tetragonal Li₂BeZnGa₂As₄ [P-4m2, tetragonal] was studied in r2SCAN+rVV10, where its net magnetic moment equals 0.00 μB per atom. Fe3CrV4O16 [C2] was studied in r2SCAN+U (remark: the magnetic order is undecided), where its net magnetic moment equals 0.00 μB per atom. Within r2SCANh, NiTi(BO3)2 [R-3] is found to have a net magnetic moment of 0.00 μB per atom. Within DFT-r2SCAN, orthorhombic HoCo₂In [Pmma, orthorhombic] (remark: 4f moments left out; the magnetic order is undecided) is found to have a net magnetic moment of 0.00 μB per atom. monoclinic ZnInGaON₂ [Cc, monoclinic] was studied in DFT-r2SCAN, where its net magnetic moment equals 0.00 μB per atom. tetragonal TiRu₂Ga₂ [I4/mmm, tetragonal] was studied in DFT-r2SCAN, where its net magnetic moment equals 0.00 μB per atom. Within DFT-r2SCAN, Ta3NbC [C2/m] is found to have a net magnetic moment of 0.00 μB per atom. Within DFT-r2SCAN, orthorhombic GeNb₂Mo₂S₈ [Cmce, orthorhombic] is found to have a net magnetic moment of 0.00 μB per atom. Within r2SCAN+rVV10, OsIr2 [I4/mmm] is found to have a net magnetic moment of 0.00 μB per atom. monoclinic Fe₃CoGa [Cm, monoclinic] was studied in DFT-r2SCAN, where its net magnetic moment equals 1.91 μB per atom. Within DFT-HSE06, triclinic Cs₂TiP₄O₁₃ [P-1, triclinic] is found to have a net magnetic moment of 0.00 μB per atom. SrCe2O4 [Cmcm] was studied in DFT-r2SCAN (remark: the magnetic order is undecided), where its net magnetic moment equals 0.28 μB per atom.